O vacancy near the interface of m-HfO2(001) on a-SiO2, 0.8 Å into the monoclinic HfO2 from interface 2, total charge 0, reaction: among the atoms of the O vacancy + H2, a step that forms Hf-H; r²SCAN+rVV10 (remark: one path at one site in one model; a more direct path may be much lower; a doubtful saddle; no saddle lies above both ends; not checked against measurements); energy of the transition state relative to the neutral site alone and H2 in the gas: -0.54 eV
O vacancy near the SiO2 interface on the polar faces of 4H-SiC (model 3), 1.9 Å into the amorphous SiO2 from interface 1, the Si face, (0001), of 4H-SiC against SiO2, total charge 0, reaction: Si-Si + H2 → Si-H + H-Si; r2SCAN meta-GGA (remark: one path at one site in one model; not checked against measurements); energy of the transition state relative to the neutral site alone and H2 in the gas: 1.78 eV; energy of the final state relative to the neutral site alone and H2 in the gas: -0.81 eV
regular Si-O bond near the interface of an orthorhombic Hf0.5Zr0.5O2(100) film on amorphous SiO2, 0.1 Å into the amorphous SiO2 from interface 2, total charge 0, reaction: among the atoms of Si-O + H2, a step that breaks Si-O and H-H and forms Zr-O, Si-H and O-H; HSE06 hybrid DFT (remark: one path at one site in one model; a more direct path may be much lower; not checked against measurements); energy of the transition state relative to the neutral site alone and H2 in the gas: 2.66 eV
regular Si-O bond near the interface of HfO2/nitrided SiO2 on Si(001), 1.4 Å into the amorphous SiO2 from interface 2, the first interface of SiO2 with HfO2, total charge 0, reaction: Si-O + H2 → Si-H + H-O; r2SCAN meta-GGA (remark: one path at one site in one model; an end point may not be fully relaxed; not checked against measurements); energy of the transition state relative to the neutral site alone and H2 in the gas: 2.23 eV; energy of the final state relative to the neutral site alone and H2 in the gas: 1.72 eV